First-principles data

According to vdW-DF-C09, Ba2 Ga1 Zn7 in P-4m2 (remark: doubtful: it includes the strain energy of another functional's geometry) has an E_form of -0.19 eV/atom.
At the DFT-LDA level, Nb3 S4 Se4 Ti1 in P3m1 (remark: doubtful: it includes the strain energy of another functional's geometry) shows an E_form of -1.07 eV/atom.
At the DFT (PBEsol) level, Co6 Mo1 Ti8 W1 in I4/mmm shows an E_form of -0.32 eV/atom.
At the DFT (PBEsol) level, BaSrAgSb in F-43m shows an E_form of -0.70 eV/atom.